Q: What does DFT-PBEsol give for orthorhombic CdPtRhZn [Pmmm]?
A: The resistivity ρ at 300 K is 5.0 uOhm cm.